cubic RuAl (ruthenium aluminide) in Pm-3m, No. 221, randomly distributed substitutional In on Ru sites, 11.8 per 100 lattice sites, or 24% of the Ru sites | PBEsol | typical distance from In to the nearest In: 3.25 Å | typical distance from In to the nearest Ru: 2.87 Å | typical distance from In to the nearest Al: 2.69 Å | typical distance from Ru to the nearest Ru: 3.03 Å | typical distance from Ru to the nearest Al: 2.50 Å | typical distance from Al to the nearest Al: 2.78 Å